Calculated properties

crystal  space group  case  theory  remark  result
SiO2(101) surface (α-cristobalite) bearing 4.9 OH/nm² as single silanols  -  reaction O-Hf(NEtMe)3* + H2S → O-Hf(NEtMe)2(SH)* + HNEtMe (co-reactant's ligand exchange; following O-H* + Hf(NEtMe)4 → O-Hf(NEtMe)3* + HNEtMe; the grafted Hf is bonded to one O and one OH of the surface), 1.63 nm² supercell  r²SCAN+rVV10  not checked against measurements  adsorption energy before reaction (negative if bound) -0.48 eV; reaction energy with both reactants and products at infinite separation -0.22 eV; reaction energy at the most stable site found, from separated reactants to separated products -0.48 eV; reaction energy from separated reactants to adsorbed products, before desorption -0.67 eV; energy of desorption of the gaseous product 0.45 eV
gas-phase dissociative ionization e⁻ + SnMe2(vinyl) → SnMe2⁺ + C2H3 + 2 e⁻  -  -  ωB97M-V//ωB97X-D3(BJ)  not checked against measurements  reaction threshold energy from thermochemistry at 0 K 9.67 eV
cubic Sc2O3  Ia-3  interstitial Zn  r²SCAN with HSE06 band edges  a lower state may be missing  no-phonon line energy for hole trapping by the defect in charge state 0 4.12 eV; relaxation energy for hole capture in charge state 0 1.04 eV; average phonon energy ⟨ħω⟩ for hole trapping at a defect of charge 0 67 meV; Huang–Rhys factor (lower bound) for hole capture in the 0 charge state 15.6; classical barrier for nonradiative hole capture in charge state 0 2.29 eV; emission FWHM at 300 K for hole capture in charge state 0 0.67 eV
TiSi2  Fddd, orthorhombic  hafnium diffusing by the vacancy mechanism, Ti-site substitutional–vacancy pair, vacancy also on the Ti site, a shortest and c longest axis  PBEsol on r²SCAN geometries  not checked against measurements  binding energy of the solute–vacancy pair (positive values mean binding) 0.06 eV
TiO2 (structure type: anatase)  -  (100) film at +1% biaxial strain, space group Imma, the ideal anatase cell's axes  PBEsol on r²SCAN+rVV10 geometries  not checked against measurements  average Born effective charge of Ti along the a axis 6.66 e; mean Born charge of titanium in the b direction 6.41 e; avg. Ti Born effective charge (BEC, cc component) 5.72 e; average Born effective charge of O along the a axis -3.33 e; mean Born charge of oxygen in the b direction -3.21 e; avg. O Born effective charge (BEC, cc component) -2.86 e
V_O near the amorphous-Al2O3/ZnO(11-20) interface  -  0.5 Å into the ZnO from interface 1, total charge 0, reaction: the O vacancy + H2 → 2 H on its cations  HSE06 + transition-state theory with a kT/h prefactor  one path at one site in one model; the H2 is bound to the site; not checked against measurements  common logarithm of the forward rate coefficient in s⁻¹, with zero-point correction, at 125 °C 5.1; common logarithm of the forward rate coefficient in s⁻¹, with zero-point correction, at 400 °C 8.5; decadic logarithm of the ZPVE-corrected rate constant of the reverse reaction in s⁻¹ at 125 °C -4.4; decadic logarithm of the ZPVE-corrected rate constant of the reverse reaction in s⁻¹ at 400 °C 2.9
amorphous InGaZnO_x (In/Ga/Zn molar ratio 4/1/1)  -  O atom (bonded to 3 In and 1 Zn; 3.08 Å from the defect) at an O vacancy (charge 0; the missing O was bonded to 4 In; nearest metals In at 1.6 Å, In at 2.0 Å, In at 2.2 Å, In at 2.6 Å and Ga at 3.7 Å)  r2SCAN meta-GGA  not checked against measurements; a learned potential made the glass; it may ionize in a larger cell; with the core hole its sign may differ  initial-state O 1s core-level shift (CLS) from the mean O binding energy in the defect-free film 0.11 eV; O 1s binding energy shift in the initial-state approximation, relative to the same atom without the defect 0.17 eV
a shorted capacitor of tetragonal (P4mm) BaTiO3 (001) between Pt(001) electrodes  -  17 cation planes thick, ending in TiO2, fcc Pt strained to fit the film, abrupt single-domain model  r²SCAN+rVV10  not checked against measurements; carriers spilled into the film in r2SCAN+rVV10, so barriers and fields reflect a pinned band edge, not the interface  out-of-plane polarization at the film center normalized to the bulk value 76 %
Na substituted at the W position in non-crystalline W2C  -  site average  r2SCAN meta-GGA  a learned potential made the glass  q_Bader(Na) 0.77 e; Bader volume of Na 6.5 Å^3; local magnetic moment of Na 0.0 Bohr magnetons; nearest-neighbour distance from Na 2.33 Å
clean Ru(0001) surface  -  (1-ethyl-1,4-cyclohexadiene)(ethylbenzene)ruthenium adsorbed on a full inhibitor layer of butylphosphonic acid (bound by BuPO3H2 → PC4H10O3* + ½ H2; 5.7 per nm²), surface cell area 1.57 nm²  r²SCAN+rVV10  not checked against measurements; crowded by its periodic images; the reference layer relaxed to a lower form  adsorption energy for molecular (undissociated) adsorption, negative if favourable -0.75 eV
a 6-atom Ag cluster on 4H-SiC(0001), with one H on each top Si atom  -  lowest form found, unreacted with the surface  HSE06+D3(BJ)//r²SCAN+rVV10  the same calculation in r2SCAN+rVV10 missed its lab check; a larger cell may hold a lower, longer shape  binding energy per atom relative to isolated adatoms (positive = bound) 1.23 eV; mean adsorption energy per atom relative to free atoms (positive = exothermic) 1.61 eV; fragmentation energy into adsorbed clusters of 4 and 2 atoms 1.95 eV
gas-phase dissociation AlMe2(NEtMe)⁻ → AlMe(NEtMe)⁻ + CH3  -  -  ωB97M-V//ωB97X-D3(BJ)  not checked against measurements; the ion is at best metastable  E_diss at 0 K 2.31 eV